DFT results

CaSbAsO6 (space group P312), neutral Cu interstitial, 27-atom cell, from the pure elements by revTPSS (remark: doubtful: it includes the strain energy of another functional's geometry) => formation energy 3.38 eV